LAK on r²SCAN geometries predicts that an O vacancy holding one H (charge 0; as H on metal; the missing O was bonded to 3 In and 1 Zn; nearest metals Zn at 1.8 Å, In at 2.2 Å, In at 2.4 Å, In at 2.6 Å and Zn at 3.0 Å) in non-crystalline InGaZnO4 (remark: not checked against measurements; a learned potential made the glass; it may ionize in a larger cell; this form is never the stable one in HSE06) has an overall ESR hyperfine broadening from In, Ga and H nuclei (standard deviation σ) of 111.5 mT, a standard deviation of the full EPR spectrum due to In, Ga and H hyperfine splittings excluding the largest-contributing nucleus of 20.8 mT and a participation ratio (PR) of the spin density as a fraction of a roughly 170-atom cell of 0.032.
HSE06 on r²SCAN geometries predicts that an O vacancy holding one H (charge 0; as H on metal; the missing O was bonded to 1 Ga and 2 Zn; nearest metals Ga at 1.7 Å, Zn at 2.0 Å, Zn at 2.1 Å, Ga at 2.9 Å and Zn at 3.3 Å) in amorphous ternary oxide containing gallium and zinc in a mole ratio of 1 to 1 (remark: not checked against measurements; a learned potential made the glass; it may ionize in a larger cell; this form is never the stable one in HSE06) has an overall ESR hyperfine broadening from In, Ga and H nuclei (standard deviation σ) of 6.5 mT, a standard deviation of the full EPR spectrum due to In, Ga and H hyperfine splittings excluding the largest-contributing nucleus of 5.1 mT and a participation ratio (PR) of the spin density as a fraction of a roughly 160-atom cell of 0.037.
HSE06 on r²SCAN geometries gives an O vacancy holding one H (charge 0; as H on metal; the missing O was bonded to 2 Ga and 1 Zn; nearest metals Zn at 1.7 Å, Ga at 2.1 Å, Ga at 2.5 Å, Ga at 3.0 Å and Ga at 3.2 Å) in amorphous ternary oxide containing gallium and zinc in a mole ratio of 2 to 1 (remark: not checked against measurements; a learned potential made the glass; it may ionize in a larger cell; this form is never the stable one in HSE06) an overall ESR hyperfine broadening from In, Ga and H nuclei (standard deviation σ) of 122.8 mT, a standard deviation of the full EPR spectrum due to In, Ga and H hyperfine splittings excluding the largest-contributing nucleus of 2.5 mT and a participation ratio (PR) of the spin density as a fraction of a roughly 170-atom cell of 0.022.